First-principles data

According to HSE06, Hf on Al's site next to Ti on Al's site in wurtzite AlN (P63mc) (charge -1, spin 3/2, about C1 symmetry, nucleus: Al with 4 N at 1.82 to 1.91 Å, 3.12 Å from the atom with the most spin) (remark: the ground state is unsure) has a ²⁷Al quadrupolar coupling constant of -3.54 MHz, an asymmetry parameter η of 0.34, a local spin population from Voronoi analysis of 0.018 electrons, a l = 0 projected spin population in the atom's PAW sphere of 0.004 electrons, a N$_{p}$↑ − N$_{p}$↓ in the atom's PAW sphere of 0.004 electrons and a d-orbital spin population in the atom's PAW sphere of 0.003 electrons.